| Compound | Space group | System | Theory | Remark | Result |
|---|---|---|---|---|---|
| wurtzite aluminium nitride | - | B-Sc pair (BAl–ScAl), charge +1, spin 1/2, about Cs symmetry, nucleus: Al with 4 N at 1.86 to 1.89 Å, 1.89 Å from the atom with the most spin, mean of 2 alike | HSE06 | the isotropic part lacks core polarization | principal ²⁷Al hyperfine value (smallest in size) -24.1 MHz; principal ²⁷Al hyperfine value (middle in size) -27.7 MHz; principal ²⁷Al hyperfine value (largest in size) -28.6 MHz |
| clean RuAl(110) surface | - | surface Ru atom (bonded to H, 6 Al and 4 Ru, and to C and Pt of the adsorbate; 0.3 Å above the adsorbate-free surface's top heavy atom) beside intact adsorbed Pt(MeCp)Me3, at a coverage of 1.00/nm² | r²SCAN+rVV10 | partly dissociated, with a bond stretched by over 18%; at best metastable, as a reacted form is lower | bond length Ru-H 1.82 Å; shortest bond length Ru-Al 2.56 Å; longest bond length Ru-Al 2.77 Å; shortest bond length Ru-Ru 2.91 Å; longest bond length Ru-Ru 3.15 Å; bond length Ru-C (to the adsorbate) 2.23 Å |
| (101) surface of α-cristobalite SiO2 with 4.9 F/nm² | - | ligand transfer F* + SiBr(CH3)3 → Br* + SiF(CH3)3, which hands Br to a top Si atom (originally bonded to 3 O and 1 F), in-plane supercell area: 1.63 nm2 | HSE06-D3(BJ)//r²SCAN+rVV10 | r2SCAN+rVV10 missed its lab check on barriers | activation barrier (from the adsorbed state) 1.96 eV; transition-state energy (relative to the separated reactants) 1.46 eV; reverse barrier (from the adsorbed products) 1.67 eV; overall barrier (largest rise from any state to a later one, desorption included) 1.96 eV |
| gas-phase reaction MoH2Cp2 + cyclo[NHSiH2NHSiH2] → MoH(NHSiH2NHSiH3)Cp2 | - | second reactant: a molecular model of a silazane ring of two Si; surface modeled: silicon nitride | ωB97M-V//ωB97X-D3(BJ) | not checked against measurements; a structure keeps a stray imaginary mode | reaction enthalpy at 298 K 0.6 kJ/mol; Gibbs energy of reaction at 100 °C and 1 bar 58.5 kJ/mol; Gibbs energy of reaction at 200 °C and 1 bar 75.0 kJ/mol; Gibbs energy of reaction at 300 °C and 1 bar 91.6 kJ/mol; Gibbs energy of reaction at 400 °C and 1 bar 108.1 kJ/mol |
| HCOOH(ads) → COOH(ads) + H(ads) on the Co(0001) surface | - | - | rev-vdW-DF2 | this method missed its lab check; the barrier may be far too high, as the path may not begin at the reactant's lowest pose; the saddle is mainly another motion than the bond's breaking | activation barrier from the adsorbed reactant 0.35 eV; energy of the transition state relative to the gas-phase reactant -0.31 eV |
| Tb-doped antipolar orthorhombic Pbca Hf0.5Zr0.5O2 with 18.8% Tb on the cation sites and 4.69% charge-compensating O vacancies on the O sites | - | relaxed lattice parameters and positions (zero stress), one Hf13Zr13Tb6O61 SQS, no configurational averaging | r2SCAN | not checked against measurements; the antipolar phase is strongly distorted; a more distorted form of the stress-free antipolar phase is lower | shortest edge of the pseudocubic cell 5.129 Å; middle edge of the pseudocubic cell 5.157 Å; longest edge of the pseudocubic cell 5.244 Å |
| monoclinic ZrO2 | P21/c | Cr on Zr's site, charge +1, spin 1/2, about C1 symmetry, nucleus: Zr with 7 O at 2.03 to 2.30 Å, 3.13 Å from the atom with the most spin | HSE06 | not checked against measurements | quadrupole coupling eQVzz/h of ⁹¹Zr -23.2 MHz; field-gradient asymmetry η 0.20 |
| rutile titanium(IV) oxide | No. 136 | Pd-for-Ti substitution (PdTi), charge +1, spin 1/2, about C1 symmetry, nucleus: Ti with 6 O at 1.89 to 2.04 Å, 4.57 Å from the atom with the most spin | HSE06 | not checked against measurements; a lower, rearranged state exists | quadrupole coupling eQVzz/h of ⁴⁷Ti -16.6 MHz; field-gradient asymmetry η 0.13 |
| monoclinic HfO2 | P21/c | Ca on Hf's site next to S on O's site, charge 0, on the O site with 3 Hf at 2.04 to 2.14 Å, atom: S with 1 O at 1.70 Å, 3 Hf at 2.51 to 2.69 Å and 1 Ca at 2.67 Å, part of the defect | PBEsol ΔSCF on r²SCAN geometries | such values missed their lab check, which had only other elements | core-level S 2p binding-energy shift (relative to S on O's site at charge 0) 2.40 eV |
| H-covered Ru(0001) (θ = 1 ML, fcc sites) | - | N atom (in a molecule with no bond to the surface; bonded to N and C) of intact adsorbed benzotriazole, at a coverage of 0.99/nm² | r²SCAN on r²SCAN+rVV10 geometries | - | Bader charge of N (ground state) -0.57 e |
| polar Pca2₁ phase of ZrO2 with 12.5 cat.% Sc and compensating vacancies on 3.12% of O sites | - | biaxially strained (0%) (001) film, one Zr28Sc4O62 special quasi-random supercell, monodomain state, direction 1 the long axis and direction 3 the polar axis, with P measured from fluorite | PBEsol | not checked against measurements | elastic constant C11 306 GPa; elastic constant C22 373 GPa; elastic constant C33 384 GPa; elastic constant C23 130 GPa; elastic constant C13 105 GPa; elastic constant C12 136 GPa |
| amorphous indium gallium zinc oxide with an atomic ratio of In:Ga:Zn = 5:1:6 | - | O atom (bonded to 4 Zn; 3.39 Å from the defect) at an O vacancy holding one H (charge -1; as H on metal; the missing O was bonded to 1 In, 1 Ga and 2 Zn; nearest metals Ga at 1.5 Å, Zn at 1.9 Å, In at 2.0 Å, Zn at 2.7 Å and Zn at 2.8 Å) | LAK on r²SCAN geometries | such values missed their lab check; a learned potential made the glass; it may ionize in a larger cell; metals trap two of the electrons, and in HSE06 such forms are almost never as stable as charge +1; the sign means little, as η is near 1 | quadrupole coupling C_Q of ¹⁷O -2.14 MHz |